formula & symmetry & system & theory & remark & result \\
\hline
zircon (ZrSiO4) & - & F-for-O substitution, charge 0, spin 1/2, about Cs symmetry, nucleus: Zr with 7 O at 2.12 to 2.34 Å, with the most spin & DD-PBE0 on HSE06 geometries & not checked against measurements; this charge is never the stable one & e²qQ/h (⁹¹Zr) 17.3 MHz \\
m-zirconia & - & Sr–vacancy defect pair (Sr_Zr–V_O), charge +1, spin 1/2, on the O site with 3 Zr at a mean 2.09 Å, about C1 symmetry, nucleus: Zr with 7 O at 2.03 to 2.26 Å, 2.17 Å from the atom with the most spin & DD-PBE0 on HSE06 geometries & this charge is never the stable one & e²qQ/h (⁹¹Zr) 15.3 MHz; site spin magnetisation (Voronoi-cell integration) -0.006 electrons \\
alpha-Al2O3 & R-3c & Zr on Al's site next to interstitial H, charge -2, spin 1, about C3 symmetry, nucleus: Zr with 1 H at 1.78 Å and 6 O at 2.15 to 2.26 Å, part of the defect and with the most spin & PBEsol on HSE06 geometries & not checked against measurements; not a gapped ground state in this method & e²qQ/h (⁹¹Zr) 8.88 MHz \\
HZO & Pc, #7 & Al–La defect pair (Al_Hf–La_Hf), polar orthorhombic phase, Hf and Zr in alternate (001) planes, charge -1, spin 1/2, about C1 symmetry, nucleus: Zr with 7 O at 2.06 to 2.29 Å, 3.55 Å from the atom with the most spin & HSE06 & this charge is never the stable one & e²qQ/h (⁹¹Zr) -27.7 MHz; asymmetry parameter η 0.60; site spin magnetisation (Voronoi-cell integration) -0.002 electrons; s-orbital spin population in the atom's PAW sphere -0.001 electrons; atomic d spin population ρ_d (PAW sphere) -0.002 electrons \\